We ran LDA on orthorhombic TiV3(0 1 0) in Cmcm (8.6 Å thick film) and found that its WF is 4.9 eV.
We ran r²SCAN on the (10-10) surface of VMoSi in P-62m (5.7 Å film) and found that its WF is 4.8 eV.
We ran PBEsol on tetragonal Ti2WGe2(1 0 0) in P4/mbm (13.2 Å thick film) and found that its WF is 4.3 eV.
When orthorhombic Ca3Mg2In3(0 1 0) in Immm (4.9 Å thick film) is calculated with PBEsol, the WF is 2.7 eV.
We ran r²SCAN+SOC on tetragonal Ti4SiBi2(1 0 1) in I4/mcm (11.1 Å thick film) and found that its WF is 3.8 eV.
When a slab cut parallel to the (10-11) plane of SrZn2 (approx. thickness 14 Å, Ba instead of the outermost Sr) is calculated with PBEsol, the WF is 2.2 eV.
When orthorhombic Mn2Pt6Ni(0 0 1) in Fmmm (11.6 Å thick film) is calculated with PBEsol (remark: not the ground state), the WF is 5.3 eV.
When the (10-10) surface of Mg6MnGa2 in P-62m (13.9 Å film) is calculated with MS1 (remark: not the ground state), the WF is 3.8 eV.
We ran optB86b-vdW on tetragonal LaPdNiGe2(1 0 0) in P4/nmm (4.2 Å thick film) and found that its WF is 4.0 eV.
We ran LDA on the (100) surface of LaCoBN in P4/nmm (12.9 Å film) and found that its WF is 3.3 eV.
We ran PBEsol on tetragonal LaTa2Ru3(1 1 0) in P4/mmm (6.6 Å thick film) and found that its WF is 3.9 eV.
When the (11-20) surface of HfZr2NbN4 in R3m (6.4 Å film) is calculated with TM, the WF is 3.2 eV.